Calculated properties

Rb2HgSnS4 [C2] by r2SCAN -> electronic contribution to the dielectric constant from r2SCAN 4.57
Nd2RuC4 [Ibam] by r2SCAN, from the optical spectrum -> intraband plasma frequency 2.12 eV
Li2CN2 [I4/mmm, tetragonal], temperature: 300, grain: 20 by PBEsol -> κ_L in the highest-conductivity direction (BTE, PBEsol, 300 K) 14.41 W/m·K, average lattice thermal conductivity of the isotopically pure crystal at 300 K (BTE, PBEsol) 14.16 W/m·K, 4ph share of the total scattering rate of heat-carrying phonons in a PBEsol phonon BTE calculation at 300 K 34.4 %, PBEsol BTE phonon MFP at 50% thermal conductivity accumulation at 300 K 22.7 nm, a-axis lattice thermal conductivity at 300 K (BTE, PBEsol) 14.41 W/m·K, lattice thermal conductivity along the b axis at 300 K from the Boltzmann transport equation with PBEsol 14.41 W/m·K
CaMg5P4 [P-3m1] by PBEsol, with HSE06's band energies -> n-type weighted mobility μ_n(m_d*/m_0)^(3/2) 190 cm2/V·s, product of the hole mobility and the 3/2 power of the relative DOS effective mass 40 cm2/V·s, ab-plane hole mobility μ_h for tetragonal, trigonal or hexagonal symmetry 36 cm2/V·s, μ_e ∥ c in a uniaxial crystal 9 cm2/V·s, ambipolar mobility 74 cm2/V·s
FeCo4 [I4/m], (121) surface by r2SCAN -> surface energy γ 2.53 J/m^2
NiRh2Ga3 [P4/mmm] by r2SCAN -> electrical resistivity at 300 K 22.2 μΩ·cm
V3MoO6 [R3, rhombohedral] by derived from Berry phases for the Born charges (r2SCAN+U+rVV10) -> largest principal component of the Born dynamical charge on molybdenum 3.40 e
LiRuF6 [R-3] by r2SCAN -> E_f -2.34 eV per atom
Ruddlesden–Popper Sr3Ti2O7 by r2SCAN -> highest zone-centre vibrational wavenumber excluding the longitudinal-optical (LO) shift 689 cm^-1, Raman shift of the strongest line from 120 to 400 cm⁻¹ 180 cm^-1, scattering efficiency S of the strongest band at Raman shifts from 120 to 400 cm⁻¹ 76.4 10⁻⁹ per cm and steradian, integrated intensity of the strongest Raman peak between 120 and 400 cm⁻¹ relative to the whole spectrum 17 %, total Raman scattering efficiency in the 120–400 cm⁻¹ range (excluding LO modes) 150.8 10⁻⁹ per cm and steradian
Ba2Hf7O16 [R-3, rhombohedral] by Boltzmann equation in r2SCAN -> coherence fraction κ_C/(κ_P + κ_C) at 300 K from r2SCAN BTE calculations 13.99 %, highest-to-lowest directional ratio of lattice thermal conductivity κ_l at 300 K obtained by solving the BTE with r2SCAN force constants 1.56, lattice contribution to the thermal conductivity along the least conducting axis at 300 K, calculated by solving the BTE with the r²SCAN functional 3.93 W/m·K, average phonon broadening relative to mode frequency at 300 K from the BTE with the r2SCAN functional 2.67 %, orientationally averaged κ_lat at 300 K from r2SCAN 4.67 W/m·K
Ba3MgSb2O9 [P63/mmc] by a photodiode's simulation (drift-diffusion, with HSE06's gap and AMSET on r2SCAN's bands) -> photodiode 3 dB bandwidth 6.4364 GHz, bandwidth-efficiency product 6.44 GHz, saturation photocurrent density 1363.9 A/cm², QE (λ = 213 nm) 100 %
Rb2CrO4 [Pnma], (001) surface, no spin by r2SCAN -> surface energy γ 0.24 J/m^2
Pd8GaGe2 [C2/m, monoclinic] by r2SCAN -> G-modulus 31 GPa, Young's modulus 88 GPa
ordered Mg0.8Hg0.2S [R3m, rhombohedral] by r2SCANh -> static dielectric constant 8.0
ilmenite AgSbO3 [R-3, rhombohedral] by r2SCANh (remark: without LO-TO splitting) -> highest-frequency Γ mode without LO–TO splitting 672 cm^-1
(010)-oriented Ga5As3Te3 surface [Pc, monoclinic] by r2SCAN+rVV10 -> surface energy γ 0.52 J/m^2
TiGeSi [Cmcm, orthorhombic], spin-orbit: if heavy by r2SCAN with the coupling to phonons -> γ (r2SCAN, with SOC correction if any) 2.38 mJ/(mol K²)
α-Gd by r2SCAN -> G-modulus 26 GPa, Young's modulus 63 GPa; vs experiment: shear modulus = 22.3 GPa (low reliability), Young's modulus = 54.8 GPa (α (hcp), 300 K)
AgZn2InS4 [I-42m, tetragonal] by r2SCAN -> ρ 4.56 g/cm³, energy above the convex hull of competing phases 18 meV per atom, atomization energy per atom 3.26 eV per atom
Zr3In2Al [P4/mmm, tetragonal] by r2SCAN -> bulk modulus K 103 GPa
LiBiO3 [Pccn, orthorhombic] by r2SCANh -> net spin moment 0.00 μ_B/atom
CaLaGa2 [Amm2, orthorhombic] by r2SCAN with the coupling to phonons -> γ (r2SCAN, with SOC correction if any) 10.33 mJ/(mol K²)
InGeS [R-3m, rhombohedral] by HSE06 with spin-orbit coupling where it matters, at 300 K -> valence-band DOS effective mass m_d* from HSE06 0.91 m_0
MgB2O4 [C2/c, monoclinic], temperature: 300, mass of: Mg, mass: 50.9 by Boltzmann equation in PET-MAD, on a structure that the potential relaxed and DFT didn't, with Mg's mass set to 50.9 -> direction-averaged lattice thermal conductivity κ_lat at 300 K from the phonon BTE with a machine learning potential and one element's atomic mass altered 12.73 W/m·K, lattice thermal conductivity along the most conductive direction at 300 K from the Boltzmann transport equation (machine-learned potential, atomic mass of one element changed) 17.87 W/m·K, smallest eigenvalue of κ_lat (MLIP, phonon BTE, T = 300 K, one element's mass altered) 7.76 W/m·K, ratio of maximum to minimum directional lattice thermal conductivity at 300 K from the Boltzmann transport equation with a machine learning potential and a modified atomic mass for one element 2.30, directionally averaged lattice thermal conductivity of the isotopically pure crystal at 300 K from the Boltzmann transport equation using a machine-learned interatomic potential, with a modified mass for one element 13.19 W/m·K, average fractional linewidth Γ/ω at T = 300 K from the ML-potential phonon BTE with a fictitious mass for one atomic species 1.12 %
MgOsF6 [R-3] by r2SCAN -> ρ 5.35 g/cm³, energy above the convex hull of competing phases 0 meV per atom, atomization energy per atom 4.49 eV per atom
(02-21)-oriented NaTaO3 surface [R-3c, rhombohedral] by r2SCAN -> surface energy γ 1.28 J/m^2
La2AgP2O [C2/m, monoclinic] by HSE06 -> calculated min. direct gap 0.66 eV, calculated energy gap including spin-orbit interaction 0.60 eV, ρ 6.09 g/cm³, energy above the convex hull of competing phases 26 meV per atom
LaMg5Ga2 [Immm, orthorhombic] by r2SCAN -> bulk modulus K 50 GPa
ZnAlSbTe [Pmn2_1, orthorhombic], temperature: 600, bands: hse06, carriers: holes, doping: 19 by AMSET without the carriers' screening of phonons (r2SCAN's bands fitted to HSE06's, with spin-orbit coupling) -> μ_p at 600 K from AMSET 59 cm2/V·s, hole drift mobility along the second-best axis at T = 600 K from AMSET 56 cm2/V·s, Fröhlich scattering fraction for holes in the impurity-free crystal at 600 K 92 %, intrinsic hole–polar-phonon scattering rate at 600 K 58.8 per ps, AMSET-calculated mobility at 600 K for a hole concentration of 10¹⁹ cm⁻³ 43 cm2/V·s, AMSET electrical conductivity at 600 K for a hole concentration of 10¹⁹ cm⁻³ 68 S/cm
HfRhZn [Cmcm, orthorhombic] by r2SCAN+rVV10 -> mean atomic volume 16.3 Å³/atom
NdNiRuGe2 [P4/nmm] by anisotropic Eliashberg theory in r2SCAN -> Tc within anisotropic Migdal-Eliashberg theory at the r2SCAN level 0.9 K
BaP2 [P2_1/c, monoclinic] by r2SCAN's bands fitted to HSE06's (with spin-orbit coupling) -> HSE06+SOC band gap of the bands used 1.12 eV